1. tetragonal lithium germanide LiGe [I4₁/a, tetragonal]: DFT-HSE06 mass density 3.87 g/cc, energy above the lowest-energy combination of other phases -20 meV atom⁻¹ [experiment: density 3.75 g/cm³]
2. tetragonal Al1 P4 Si1 Zn2 [I-42m, tetragonal]: DFT-r2SCAN mass density 3.29 g/cc, energy above the lowest-energy combination of other phases 87 meV atom⁻¹, energy of cohesion 3.47 eV atom⁻¹, DOS at the Fermi level 0.38 per eV per atom
3. orthorhombic lithium barium yttrium oxide LiBaYO₃ [Cmcm, orthorhombic]: r2SCAN+rVV10 mass density 5.38 g/cc, energy above the lowest-energy combination of other phases -11 meV atom⁻¹, energy of cohesion 5.90 eV atom⁻¹
4. triclinic Ba1 H2 Se2 [P-1, triclinic]: r2SCAN+rVV10 mass density 3.87 g/cc, energy above the lowest-energy combination of other phases 20 meV atom⁻¹, energy of cohesion 3.43 eV atom⁻¹
5. CsLi2Re3O12 [R-3c]: DFT-r2SCAN mass density 4.55 g/cc, energy above the lowest-energy combination of other phases 30 meV atom⁻¹, energy of cohesion 5.35 eV atom⁻¹
6. cubic boron arsenide: r2SCAN+rVV10 mass density 5.23 g/cc, energy above the lowest-energy combination of other phases 7 meV atom⁻¹, energy of cohesion 4.80 eV atom⁻¹ [experiment: density 5.22 g/cm³]
7. triclinic lithium tungsten oxide Li₄WO₅ [P-1, triclinic]: r2SCAN+U mass density 5.46 g/cc, energy above the lowest-energy combination of other phases -48 meV atom⁻¹
8. hexagonal C1 Nb2 P1 [P6₃/mmc, hexagonal]: DFT-r2SCAN mass density 6.96 g/cc, energy above the lowest-energy combination of other phases 11 meV atom⁻¹, energy of cohesion 6.85 eV atom⁻¹, DOS at the Fermi level 0.33 per eV per atom [experiment: density 7.09 g/cm³ (theoretical density from lattice parameters)]
9. hexagonal Br4 F3 Ge2 Y1 [P-6m2, hexagonal]: r2SCAN+rVV10 mass density 3.82 g/cc, energy above the lowest-energy combination of other phases 412 meV atom⁻¹, energy of cohesion 3.85 eV atom⁻¹, DOS at the Fermi level 0.16 per eV per atom
10. D022-TiGa₃ [I4/mmm, tetragonal]: r2SCAN+rVV10 mass density 6.98 g/cc, energy above the lowest-energy combination of other phases -42 meV atom⁻¹, energy of cohesion 3.92 eV atom⁻¹, DOS at the Fermi level 0.32 per eV per atom
11. hexagonal yttrium ruthenium silicide YRu₃Si₂ [P6/mmm, hexagonal]: DFT-r2SCAN mass density 7.77 g/cc, energy above the lowest-energy combination of other phases 112 meV atom⁻¹, energy of cohesion 6.09 eV atom⁻¹, DOS at the Fermi level 0.59 per eV per atom
12. rhombohedral barium silver telluride BaAg₄Te₃ [R-3m, rhombohedral]: r2SCAN+rVV10 mass density 6.96 g/cc, energy of cohesion 3.36 eV atom⁻¹